amorphous SiO$_{2}$ with 4.1 OH per 100 Å² of surface, SiCl4 adsorbed, 1.45 nm² cell, gas at 10 Pa | transition-state theory on optB88-vdW//r2SCAN+rVV10 (remark: not checked against measurements; one patch of a glass that a learned potential made; the reference surface relaxed to a lower form; the slab has a lower form) | log10 of the equilibrium fractional coverage by the intact molecule at 250 °C, ignoring reactions -5.0
a-InGaZnO$_{4}$ functionalized with OH at 6.9 groups/nm², Mo atom (in ClMoO2; bonded to 2 O and Cl, and to 2 O of the surface) of the adsorbed product of the step O-H* + MoO2Cl2 → O-MoO2Cl* + HCl, coverage 0.86 per nm² | r2SCAN ΔSCF on r2SCAN+rVV10 geometries (remark: its lab check passed, but had no case like this; one small patch, and a learned potential made the glass; the surface is metastable, as it has a lower form; its calibration, in a metal, may not carry over; the product may have lower forms; less sure, as electrons probably drifted into a level that the hole pulls down; functionals disagree widely; less sure for a transition metal in a compound) | Mo 3d5/2 core ionization energy (relative to the vacuum level of the surface with no adsorbate, calibrated using one experimental peak) 237.40 eV
bare (0001)-oriented Ru, band of the C-H stretch of CH3 bonded to N (the highest in wavenumber of 5 such; one mode per cell) at the reacting site after the step Hf(NMe2)4 → Hf(NMe2)3* + NMe2*, 1.0 nm² cell | rev-vdW-DF2 (remark: such values missed their lab check in r2SCAN+rVV10; the product may have lower forms) | ω$_{harm}$ 3029 cm⁻¹
SiMe3(OMe) adsorbed on W(110), with half a layer of O in threefold hollows (2×1), coverage 0.88 per nm², intact | r2SCAN+rVV10 (remark: at best metastable, as a reacted form is lower in r2SCAN+rVV10) | shortest interfacial O-W bond, adsorbate O to substrate W 2.48 Å | maximum change in Si–O bond length upon adsorption 0.073 Å | maximum change in C–O bond length upon adsorption 0.033 Å | maximum change in Si–C bond length upon adsorption -0.018 Å
gas-phase reaction Ta(NtBu)(NMe2)3 + NH3 → Ta(NtBu)(NH2)(NMe2)2 + HNMe2 | transition-state theory on PBE0-D3(BJ) (remark: not checked against measurements; the barrier from the reactants' complex may be much higher) | base-10 logarithm of the per-molecule reaction rate in s⁻¹ at 200 °C and p(co-reactant) = 100 Pa -0.8 | base-10 logarithm of the per-molecule reaction rate in s⁻¹ at 300 °C and p(co-reactant) = 100 Pa -0.2 | base-10 logarithm of the per-molecule reaction rate in s⁻¹ at 400 °C and p(co-reactant) = 100 Pa 0.2
Si$_{0.5}$Ge$_{0.5}$(100)-(2×1):H (one H per dimer atom), etch step F2(g) → F (on the site's neighbour Ge) + F (on the site's neighbour Ge), with the surface's Ge-Ge parted (the first reaction of F2 near the Si-Ge back bond of (*Ge)(*GeH)(*Si)SiH), at a site with one Si that starts bonded to H at 1.49, Si at 2.36, Ge at 2.40 and Ge at 2.45 Å, 1.22 nm² cell | HSE06-D3(BJ)//r2SCAN+rVV10 (remark: its electronic state is in doubt; its k-points omit Γ, so the gap may be too wide; one random arrangement of the alloy) | calculated E$_{g}$ of the thin slab with adsorbed products, surface states included 0.23 eV
gas-phase Si₂H₆ activation by RhCl(PF₃)₂ through oxidative addition to yield Rh(SiH₃)₂Cl(PF₃)₂ | PBE0-D3(BJ)//ωB97X-D3(BJ) (remark: the same calculation in ωB97M-V missed its lab check on activation energies) | activation enthalpy at 298 K relative to the separated reactants on the singlet surface -93.4 kJ/mol
gas-phase reaction SiH3(NiPr2) + H2O → SiH3(OH) + HNiPr2 | PBE0-D3(BJ) | magnitude of the imaginary vibrational frequency at the first-order saddle point 1053 cm⁻¹ | length of the O-H bond being cleaved at the first-order saddle point 1.260 Å | length of the Si-N bond being cleaved at the first-order saddle point 1.859 Å | d$_{TS}$(N-H), forming bond 1.228 Å | d$_{TS}$(Si-O), forming bond 2.131 Å
*SiF$_{3}$N(CH$_{3}$)$_{2}$ → *SiF$_{2}$N(CH$_{3}$)$_{2}$ + *F on t-WSi$_{2}$(112) (tetragonal phase, Si-terminated) | harmonic transition-state theory on optB88-vdW//rev-vdW-DF2 (remark: the same calculation in rev-vdW-DF2 missed its lab check on barriers; the saddle has no imaginary mode on a rigid slab) | log₁₀ of the forward rate constant k$_{f}$ (s⁻¹) at 200 °C 6.2 | log₁₀ of the forward rate constant k$_{f}$ (s⁻¹) at 300 °C 7.2 | log₁₀ of the forward rate constant k$_{f}$ (s⁻¹) at 400 °C 7.9 | log₁₀(k_−1/s⁻¹), reverse step, per site with θ = 1 for each reacting adsorbate, T = 300 °C -2.0 | log10 of the fraction of gas-phase collisions with the surface that lead to reaction at 300 °C -3.6
the Σ11 (77-1)/(-5-57)[1-10] asymmetric tilt grain boundary in rock-salt TiN | RPBE (remark: not checked against measurements) | specific grain boundary energy 2.111 J/m^2
N3≡Ga• dangling bond near the SiO$_{2}$/GaN polar-face interfaces, 0.7 Å into the GaN from interface 1, the Ga face, (0001), of GaN against SiO2, total charge 0, reaction: Ga• + H2 → Ga-H + H | r2SCAN+rVV10 + transition-state theory with a kT/h prefactor (remark: one path at one site in one model; the released atom ends up bonded, not free; not checked against measurements) | log10 k$_{f}$ (k$_{f}$ in s⁻¹, ZPE-corrected) at 125 °C 3.8 | log10 k$_{f}$ (k$_{f}$ in s⁻¹, ZPE-corrected) at 400 °C 7.8
Au$_{5}$K$_{3}$Tl (Imma), r2SCAN structure, axes a < c < b | LAK | resistivity–mean free path product for transport along a, constant-λ approximation 26.2 ×10⁻¹⁶ Ω m² | ρλ along the b axis at constant λ 50.0 ×10⁻¹⁶ Ω m² | ρ₀λ product along c (constant mean free path approximation) 49.3 ×10⁻¹⁶ Ω m² | ratio λ/⟨σ⟩ of mean free path to direction-averaged conductivity (constant λ) 38.3 ×10⁻¹⁶ Ω m²
Si(111) with one F on each top Si atom, etch step (*Si)3Si• + SF4(g) → (*Si)3SiF + SF3(g) (the dangling bond taking F from SF4), 1.15 nm² cell | transition-state theory on RPBE//r2SCAN+rVV10 (remark: r2SCAN+rVV10 missed its lab check on barriers; semilocal DFT tends to lower or remove radicals' barriers) | log10 of the pseudo-first-order rate constant in s⁻¹ per free site, from the gas at 1 Torr and 25 °C -3.8 | log10 of the pseudo-first-order rate constant in s⁻¹ per free site, from the gas at 1 Torr and 250 °C -1.3 | log10 of the pseudo-first-order rate constant in s⁻¹ per free site, from the gas at 1 Torr and 600 °C 0.2
hydroxylated α-Al$_{2}$O$_{3}$(0001) termination with 15.3 μ-OH/nm², C atom (in C9H21O3Ti; bonded to 3 H and C; one of 6 alike) of the adsorbed product of the step O-H* + Ti(OiPr)4 → O-Ti(OiPr)3* + iPrOH, coverage 0.73 per nm² | r2SCAN+rVV10 (remark: the product may have lower forms) | interatomic distance between bonded C and H atoms 1.09 Å | carbon–carbon bond length 1.52 Å | height z (z = 0 at the top heavy atom of the adsorbate-free surface) 3.4 Å
hydroxylated monoclinic ZrO$_{2}$($\bar{1}$11) with 4.5 bridging OH nm⁻², reaction O-H* + Ru(tmm)(CO)3 → O-Ru(CO)3(tmm·H)* (Ru(tmm)(CO)3 = tricarbonyl(trimethylenemethane)ruthenium) at a full inhibitor layer of butanal (bound by butanal + H* → C4H9O*; 3.0 per nm²), 1.33 nm² cell, gas at 10 Pa | transition-state theory on r2SCAN+rVV10 (remark: not checked against measurements; from a constrained structure, not a true saddle; the true top may be higher; with estimated vibrations) | log10 of the attempt frequency for reaction from the adsorbed state in s⁻¹ at 250 °C 13.2 | common logarithm of the forward reaction rate coefficient (per second, from the adsorbed state) at 250 °C -1.8
single Ta atom adsorbed on a suspended 2H-WSe$_{2}$ monolayer | rev-vdW-DF2 | preferred charge state when the Fermi level lies at the middle of the band gap 0.00 e
amorphous Si$_{3}$N$_{4}$ film surface with NH$_{2}$ and NH site densities of 4.3 and 4.3 nm⁻², respectively, reaction N-H* + Ru(EtCp)2 → N-Ru(EtCp)* + EtCpH (Ru(EtCp)2 = bis(ethylcyclopentadienyl)ruthenium) at a full inhibitor layer of dichlorodimethylsilane (bound by SiMe2Cl2 + H* → SiC2H6Cl* + HCl; 2.6 per nm²), less one molecule per cell,, 1.16 nm² cell | optB88-vdW//r2SCAN+rVV10 (remark: not checked against measurements; its edge-sharing tetrahedra may be unusually reactive; one patch of a glass that a learned potential made; the slab has a lower form) | apparent barrier (transition state vs. separated reactants) 1.53 eV | activation barrier from the adsorbed state 2.67 eV | shift of the transition-state energy by the inhibitor, inhibited less uninhibited surface, each at its best site 0.24 eV | ΔE, separated reactants → adsorbed products 0.46 eV | overall energy change of reaction from isolated reactants to isolated products 1.68 eV
adsorbate-free Rh (111) facet, surface Rh atom (bonded to 9 Rh, and to S of the adsorbate; 0.1 Å above the adsorbate-free surface's top heavy atom) beside reacted H2S (split into S (on Rh) and 2 × H (on Rh)), coverage 1.01 per nm² | r2SCAN ΔSCF on r2SCAN+rVV10 geometries (remark: other products may be lower) | BE(Rh 3d5/2) relative to the Fermi edge with single-line experimental calibration 307.15 eV | Rh 3d5/2 relative binding energy (substrate line set to zero) -0.07 eV | initial-state contribution to the Rh 3d5/2 core-level shift relative to the substrate peak -0.24 eV | screening component of the substrate-referenced rhodium 3d5/2 binding-energy shift 0.17 eV
amorphous mixed oxide of indium, gallium and zinc in the atomic proportions 1:3:6, O atom (bonded to 1 Ga and 3 Zn; 3.79 Å from the defect) at interstitial H (charge -1; as a hydroxyl; nearest metals Ga at 2.4 Å, Zn at 2.6 Å, In at 2.7 Å, In at 2.7 Å and Zn at 3.0 Å) | r2SCAN meta-GGA (remark: such values missed their lab check; a learned potential made the glass; metals trap two of the electrons, and in HSE06 such forms are almost never as stable as charge +1) | ¹⁷O NMR quadrupolar coupling parameter C_Q -2.65 MHz | asymmetry parameter η of the electric field gradient tensor 0.36
gas-phase reaction Mg(NCO)2 → Mg(NCO) + NCO | a collision-limit estimate on CCSD(T)//PBE0-D3(BJ) (remark: not checked against measurements) | log10 of the upper-bound first-order rate constant (s⁻¹) in the high-pressure limit at 200 °C -32.3 | log10 of the upper-bound first-order rate constant (s⁻¹) in the high-pressure limit at 300 °C -23.4 | log10 of the upper-bound first-order rate constant (s⁻¹) in the high-pressure limit at 400 °C -17.2
gas-phase DEA reaction SnHI$_{3}$ + e⁻ → SnI$_{3}$ + H⁻ | ωB97M-V//ωB97X-D3(BJ) (remark: not checked against measurements) | 0 K thermochemical limit for the reaction 1.93 eV
gaseous NbI3, name: niobium triiodide | PBE0-D3(BJ)//ωB97X-D3(BJ) (remark: not checked against measurements; probably a little low, as the bonds to iodine come out too short) | vertical EA 2.27 eV | VDE (anion) 2.66 eV
Tl-doped SiGe (F-43m, 7.3×10²⁰ cm⁻³, 3.12% of Si sites substituted), non-SOC calculation, ordered alloy host at its undoped r2SCAN lattice constants, periodic neutral impurity array | LAK on r2SCAN geometries (remark: not checked against measurements) | ε$_{v}$ − ε$_{F}$ 0.248 eV | E$_{CBM}$ − E$_{F}$ 1.164 eV
Σ67 (337)[1-10] symmetric tilt grain boundary in fluorite NiSi2 | DFT (PBEsol) (remark: not checked against measurements; a lower structure may exist; may depend on the cell's size) | work of separation 2.30 J/m^2
aqueous cleavage of the Si-O bond of Si(CH(CH3)2)(OH)2-OSiH3 (a cluster model of a low-k film or a silane's monolayer) by OH⁻, 3 further explicit waters, etchant at 1 mol/L, associative path | ωB97M-V/SMD//B3LYP-D4 (remark: this method missed its lab check; the change with temperature is unreliable) | Gibbs free energy barrier at 80 °C (largest rise from the reactants or any preceding minimum) 58.0 kJ/mol | log10 of the Eyring rate constant per bond (s⁻¹) at 80 °C and 1 M etchant 4.3
elementary step CCHCHCCCH$_{2}$CC* + O* → CCHCHCCCHCC* + OH* on Ir(211) | harmonic transition-state theory on RPBE//rev-vdW-DF2 | log10 of the forward rate constant in s⁻¹ at 200 °C, per site at unit coverages -11.9 | log10 of the forward rate constant in s⁻¹ at 300 °C, per site at unit coverages -7.7 | log10 of the forward rate constant in s⁻¹ at 400 °C, per site at unit coverages -4.8 | log₁₀(k_−1/s⁻¹), reverse step, per site with θ = 1 for each reacting adsorbate, T = 300 °C -3.5
one N atom on free-standing graphene with a six-atom hole (one ring) whose 6 rim atoms are replaced by N, where it lands | HSE06-D3(BJ) on r2SCAN+rVV10 geometries | total spin magnetic moment 1 μ_B
a 6-atom Rh cluster on Cu(100), unreacted with the surface | RPBE (remark: the same calculation in r2SCAN+rVV10 missed its lab check) | energy of the heaped or upright form less the flat-lying form 0.98 eV
two-atom system of uncharged Mn and Te in free space, lowest electronic state found, relative to the separate atoms | scalar-relativistic PBE0 (remark: not checked against measurements) | pair interaction energy at an interatomic distance of 0.7 Å 637.5 eV | pair interaction energy at an interatomic distance of 0.8 Å 397.3 eV | pair interaction energy at an interatomic distance of 0.9 Å 257.0 eV | pair interaction energy at an interatomic distance of 1 Å 167.7 eV | pair interaction energy at an interatomic distance of 1.1 Å 108.5 eV | pair interaction energy at an interatomic distance of 1.2 Å 70.87 eV
fluorinated hexagonal wurtzite (P6_3mc) ZnO(10$\bar{1}$0) with 11.9 F/nm², reaction Zn* + 2 F* + 2 Al(CH3)3(g) → Zn vacancy + Zn(CH3)2(g) + 2 AlF(CH3)2(g) at a top Zn atom (originally bonded to 4 F and 1 O), 1.34 nm² cell | rev-vdW-DF2//r2SCAN+rVV10 (remark: r2SCAN+rVV10 missed its lab check on which materials etch; the surface is metastable, as it has a lower form) | energy of the overall reaction per atom removed -0.31 eV
gaseous IrCp(CO)(SMe2)⁺, doublet, cation of: carbonyl(cyclopentadienyl)(dimethyl sulfide)iridium | ωB97X-D3(BJ) | stockholder (Hirshfeld) charge on Ir 0.14 e | Hirshfeld (stockholder) charge of coordinated cyclopentadienyl 0.34 e | Hirshfeld charge on the CO ligand 0.08 e | Hirshfeld charge on the dimethyl sulfide ligand 0.44 e | Hirshfeld ρ$_{s}$(Ir) 0.55 | Hirshfeld spin on Cp 0.27
inward transport of nitrogen atoms at the (111)-oriented molybdenum surface, 1.9 N atoms/nm², from its most stable site on the surface to that up to 2.15 Å deep | r2SCAN+rVV10 on rescaled rev-vdW-DF2 geometries | overall activation energy (no ZPE) 3.19 eV